Simulation summary

Crystal & System & Functional & Largest Zr–water Wiberg bond order \\
\hline
Zr(C$_4$H$_3$O$_6$)(OH)$_2$(H$_2$O)$_2$⁻ (aq) & distorted pentagonal bipyramidal, singlet, ligand bound by 1 alcohol O, 1 alcohol OH and 1 carboxyl O, protonated at coordinated alcohol O; ligand, in any protonation state: L-tartrate & ωB97M-V/SMD//B3LYP-D4 with no outer waters & 0.35 \\
[Zr(C$_4$H$_5$NO$_4$)(OH)$_2$(H$_2$O)$_2$] in water & distorted pentagonal bipyramidal, singlet, ligand bound by 1 amine N and 2 carboxyl O; ligand, in any protonation state: L-aspartate & ωB97M-V/SMD//B3LYP-D4 with no outer waters & 0.32 \\